Simulation summary

γ-InSe (R3m) doped with P on 6.25% of the Se sites (1.1×10²¹ cm⁻³), no SOC, bulk layered, periodic neutral dopants at the undoped r2SCAN+rVV10 lattice constants, 3m site beside 3 In, lower half of the layer in z; r²SCAN on r²SCAN+rVV10 geometries (remark: not checked against measurements; another form is close in energy, and other methods may prefer it); E_VBM − E_F (pristine host, rigid bands, equal hole concentration): 0.465 eV; rigid-band DOS at E_F of the host at the same p-type carrier concentration: 4.1e+21 per eV per cm³
F-43m CdTe containing 2.3×10²⁰ cm⁻³ of Na_Cd defects (1.56% of Cd sites), neutral dopant repeated periodically, cell clamped at the dopant-free r2SCAN+rVV10 lattice, SO coupling ignored; LAK on r²SCAN geometries (remark: not checked against measurements); ε_v − ε_F: 0.076 eV; CBM position above E_F: 1.499 eV
1.4×10²¹ cm⁻³ Cd-doped InAlP2 (P-4m2 host, In-site dopant fraction 12.5%), ordered alloy, neutral dopants in a periodic supercell, undoped r2SCAN lattice parameters, without SOC; LAK on r²SCAN geometries (remark: not checked against measurements); E_VBM − E_F (pristine host, rigid bands, equal hole concentration): 0.282 eV; rigid-band DOS at E_F of the host at the same p-type carrier concentration: 9.7e+21 per eV per cm³
GaAlAs2 (P-4m2) with Si on 3.12% of the As sites (6.8×10²⁰ cm⁻³), ordered alloy, periodic array of neutral dopants, at the undoped r2SCAN lattice, no spin-orbit coupling; LAK on r²SCAN geometries (remark: not checked against measurements); ε_v − ε_F for the undoped host with a jellium background at matched hole concentration: 0.185 eV